Calculated properties

With HSE06-D3(BJ)//r2SCAN+rVV10 with a ωB97M-V cluster correction, we obtain for the etch step (*Ge)2(*GeI)GeI + H2O(g) + H2O(g) → (*Ge)2(*GeI)Ge(OH) + HI(g) + H2O(g) (H2O replacing I, with a second H2O as the proton's relay) on Ge(100)-(2×1), with one I on each dimer atom (1.28 nm² cell) (remark: not checked against measurements) a coadsorption energy of the two molecules before reaction (negative = bound) of -0.60 eV, a reaction energy at infinite separation of both reactants and products of 0.84 eV, a reaction energy with products still adsorbed, relative to the separated reactants of 0.25 eV and an energy change on desorption of both gaseous products of 0.59 eV.
With HSE06-D3(BJ)//r2SCAN+rVV10, we obtain for the etch step (*NH)2(*O)Si(OH) + HF(g) + H2O(g) → (*NH)2(*O)SiF + H2O(g) + H2O(g) (HF replacing OH, with H2O as the proton's relay) on a-Si2N2O (1.7 NH2 nm⁻², 3.4 OH nm⁻², 3.4 NH nm⁻²) (at the Si that starts bonded to O at 1.62, O at 1.66, N at 1.70 and N at 1.73 Å, whose 1.62 Å bond breaks, 1.18 nm² cell) (remark: not checked against measurements; one patch of a glass that a learned potential made; one site of one small amorphous model; the surface is metastable, as it has a lower form) a coadsorption energy E_coads of both reactant molecules (negative = bound) of -1.54 eV.
Calculations on the etch step (*Si)2(*SiH)SiF + HF(g) + H2O(g) → (*Si)2SiF2 + *SiH2 + H2O(g) (HF breaking the Si-Si dimer bond, with H2O as the proton's relay; doped with As; As in place of a subsurface Si, two bonds from the site) on Si(100)-(2×1), with one H on each dimer atom (1.18 nm² cell) with HSE06-D3(BJ)//r2SCAN+rVV10 (remark: not checked against measurements; a state is metallic, and so sensitive to the k-mesh; its electronic state is in doubt) yield a coadsorption energy E_coads of both reactant molecules (negative = bound) of -0.85 eV.
With HSE06-D3(BJ)//r2SCAN+rVV10 with a CCSD(T) cluster correction, we obtain for the etch step (*O)2SiF2 + HF(g) + H2O(g) → (*O)SiF3 + *OH + H2O(g) (HF breaking the Si-O back bond, with H2O as the proton's relay; once the site has reacted with 1 HF) on SiO2 (amorphous, F coverage 4.1 nm⁻²) (at the Si that starts bonded to F at 1.56, F at 1.57, O at 1.60 and O at 1.60 Å, whose 1.60 Å bond breaks, 1.45 nm² cell) (remark: not checked against measurements; one patch of a glass that a learned potential made; one site of one small amorphous model; the surface is metastable, as it has a lower form) a coadsorption energy E_coads of both reactant molecules (negative = bound) of -0.81 eV, an energy of reaction for infinitely separated reactants and products of -0.60 eV, a relative energy of the adsorbed product state (separated reactants = 0) of -1.06 eV and a desorption energy of the gas-phase product of 0.47 eV.
With HSE06-D3(BJ)//r2SCAN+rVV10, we obtain for the etch step *TiCl2 + *O + HF(g) + H2O(g) → *TiCl2-F + *O-H + H2O(g), where F is shared with Ti (HF splitting its H-F bond over TiCl2 and O, with H2O as the proton's relay) on chlorinated rutile TiO2(110), with 2.6 terminal Cl and 2.6 bridging Cl per nm² (at a site where one Ti atom starts bonded to O at 1.83, O at 1.84, O at 1.96, O at 2.01, Cl at 2.47, Cl at 2.50 Å, 1.15 nm² cell) (remark: not checked against measurements; includes the strain of a crowded layer; sensitive to the slab's thickness) a coadsorption energy of the two molecules before reaction (negative = bound) of -2.13 eV.
With RPBE//r2SCAN+rVV10, we obtain for the etch step *InF2 + *O + HF(g) + H2O(g) → *InF2-F + *O-H + H2O(g) (HF splitting its H-F bond over InF2 and O, with H2O as the proton's relay) on bixbyite In2O3(111) after fluorination to 3.4 bridging F atoms per nm² (1.78 nm² cell) (remark: not checked against measurements) a coadsorption energy E_coads of both reactant molecules (negative = bound) of -0.61 eV, an energy of reaction for infinitely separated reactants and products of -0.43 eV, a relative energy of the adsorbed product state (separated reactants = 0) of -0.78 eV and a desorption energy of the gas-phase product of 0.35 eV.
With RPBE//r2SCAN+rVV10, we obtain for the etch step *GeF + *O + HF(g) + HF(g) → *GeF-F + *O-H + HF(g) (HF splitting its H-F bond over GeF and O, with a second HF as the proton's relay) on fluorinated rutile GeO2(110) with 5.6 terminal and 5.6 bridging F per nm² (1.07 nm² cell) (remark: not checked against measurements; sensitive to the slab's thickness) a coadsorption energy E_coads of both reactant molecules (negative = bound) of -0.15 eV.
Calculations on the etch step (*N)2(*NH)SiH + HF(g) + H2O(g) → (*N)2SiHF···*NH2 + H2O(g) (HF adding across the Si-N back bond (to *NH), with H2O as the proton's relay) on β-Si3N4(0001) with 6.0 NH2 and 6.0 NH per nm² (1.50 nm² cell) with RPBE//r2SCAN+rVV10 (remark: not checked against measurements) yield a coadsorption energy E_coads of both reactant molecules (negative = bound) of -0.65 eV.